Task: estimate the a mean-field microkinetic model on rev-vdW-DF2 (worse than guessing on published processes) result for thermal ALD of RuAl on Al-terminated RuAl(100) from RuO4, then Al(C2H5)3 (doses: 10 Pa for 2 s then 100 Pa for 10 s, with 5 s purges) (remark: this model missed its lab check; saturation is unsure, as dense layers rebuild the surface; no growth of RuAl, with solid Al2O3 favoured; that may be false, as this functional puts deposition too far uphill).
Answer: net Al growth per cycle at 100 °C 0.00 atoms/nm² and net Ru growth per cycle at 100 °C 0.00 atoms/nm²

Task: estimate the a mean-field microkinetic model on RPBE//rev-vdW-DF2 (worse than guessing on published processes) result for thermal ALD of CuAl2 on Al-terminated θ-CuAl2(001) from [Cu(iPr-amd)]2, then Al(CH3)3 (doses: 10 Pa for 2 s then 100 Pa for 10 s, with 5 s purges, iPr-amd: N,N'-diisopropylacetamidinate) (remark: this model missed its lab check; the precursor already loosens a ligand as it lands; the model has no sink for the precursor's carbon, so any that stays limits growth; saturation is unsure, as dense layers rebuild the surface; no growth of CuAl2, with solid AlN favoured; that may be false, as this functional puts deposition too far uphill).
Answer: net Al growth per cycle at 100 °C 0.00 atoms/nm² and net Cu growth per cycle at 100 °C 0.00 atoms/nm²

Task: estimate the a mean-field microkinetic model on optB88-vdW//rev-vdW-DF2 (worse than guessing on published processes) result for ABC-type thermal ALD of TiAl (A = TiBr4, B = AlCl3, C = H2) on the Al-terminated γ-TiAl(110) surface (doses: 10 Pa for 2 s then 100 Pa for 10 s then 100 Pa for 10 s, with 5 s purges) (remark: this model missed its lab check; saturation is unsure, as dense layers rebuild the surface; no growth of TiAl, with solid Ti7Cl16 favoured; that may be false, as this functional puts deposition too far uphill).
Answer: net Al growth per cycle at 100 °C 0.00 atoms/nm² and net Ti growth per cycle at 100 °C 0.00 atoms/nm²

Q: What does a mean-field microkinetic model on RPBE//rev-vdW-DF2 (worse than guessing on published processes) give for thermal ALD of NiAl on Al/Ni-terminated NiAl(110) from Ni(CH2CHCH2)Cp, then Al(CH3)3, then H2 (doses: 10 Pa for 2 s then 100 Pa for 10 s then 100 Pa for 10 s, with 5 s purges) (remark: this model missed its lab check; the model has no sink for the precursor's carbon, so any that stays limits growth; no growth of NiAl; that may be false, as this functional puts deposition too far uphill)?
A: The net Al growth per cycle at 100 °C is 0.00 atoms/nm² and the net Ni growth per cycle at 100 °C is 0.00 atoms/nm².

Q: What does a mean-field microkinetic model on RPBE//rev-vdW-DF2 (worse than guessing on published processes) give for thermal atomic layer deposition of Al3Sc from ScI3, followed by AlI3 and then H2, on the mixed Al/Sc-terminated Al3Sc(111) surface (doses: 10 Pa for 2 s then 100 Pa for 10 s then 100 Pa for 10 s, with 5 s purges) (remark: this model missed its lab check; no growth of Al3Sc; that may be false, as this functional puts deposition too far uphill)?
A: The net Al growth per cycle at 100 °C is -0.10 atoms/nm², the net Sc growth per cycle at 100 °C is -0.034 atoms/nm², the net Al growth per cycle at 200 °C is -0.15 atoms/nm² and the net Sc growth per cycle at 200 °C is -0.049 atoms/nm².

Q: What does a mean-field microkinetic model on r2SCAN+rVV10//rev-vdW-DF2 (worse than guessing on published processes) give for thermal ALD of RhAl on Al/Rh-terminated RhAl(110) from [RhCl(CO)2]2, then Al(N(CH3)2)3, then H2 (doses: 10 Pa for 2 s then 100 Pa for 10 s then 100 Pa for 10 s, with 5 s purges) (remark: this model missed its lab check; growth from the precursor alone may be false; the model has no sink for the precursor's carbon, so any that stays limits growth; self-limited growth, off the film's composition, with solid C favoured; may be a numerical spike)?
A: The net Al growth per cycle at 100 °C is 0.23 atoms/nm² and the net Rh growth per cycle at 100 °C is 1.0 atoms/nm².

Q: What does a mean-field microkinetic model on optB88-vdW//rev-vdW-DF2 (worse than guessing on published processes) give for thermal ALD of Al3Ti on Al-terminated Al3Ti(110) from Ti(N(CH3)2)2Cl2, then AlI3, then H2 (doses: 10 Pa for 2 s then 100 Pa for 10 s then 100 Pa for 10 s, with 5 s purges) (remark: this model missed its lab check; growth from the precursor alone may be false; the model has no sink for the precursor's carbon, so any that stays limits growth; saturation is unsure, as dense layers rebuild the surface; etching, with solid C favoured; that may be false, as this functional puts deposition too far uphill; the amount may depend on the film's assumed reach; the precursor alone deposits more if its residues can form a compound)?
A: The net Al growth per cycle at 400 °C is -11 atoms/nm² and the net Ti growth per cycle at 400 °C is -3.8 atoms/nm².

Q: What does a mean-field microkinetic model on rev-vdW-DF2 (worse than guessing on published processes) give for the IrAl film grown by thermal ALD from sequential IrCl(CO)3 and Al(C2H5)3 exposures, in that order, on Al/Ir-terminated IrAl(110) (doses: 10 Pa for 2 s then 100 Pa for 10 s, with 5 s purges) (remark: this model missed its lab check; growth from the precursor alone may be false; the model has no sink for the precursor's carbon, so any that stays limits growth; saturation is unsure, as dense layers rebuild the surface; unlimited, CVD-like growth from an endless supply of gas, with solid C favoured)?
A: The net Al growth per cycle at 400 °C is 58 atoms/nm² and the net Ir growth per cycle at 400 °C is 57 atoms/nm².